Simulation summary

AgYSi [#11] by r²SCAN -> Y 4d PDOS at E_F (states/eV/Y atom) 0.17, Ag 4d PDOS at E_F (states/eV/Ag atom) 0.015, Si 3p PDOS at E_F (states/eV/Si atom) 0.055
CuTi4C2 [#63] by r²SCAN -> Ti 3d PDOS at E_F (states/eV/Ti atom) 0.74, Cu 3d PDOS at E_F (states/eV/Cu atom) 0.18, C 2p PDOS at E_F (states/eV/C atom) 0.075